* Mo14TaHf (Cmmm): r2SCAN meta-GGA absorption cross section per particle volume (C_abs/V) for a small sphere immersed in water, 400 to 700 nm 9.6 μm²/μm³, absorption cross section per particle volume (C_abs/V) for a small sphere immersed in water, 700 to 1350 nm 3.8 μm²/μm³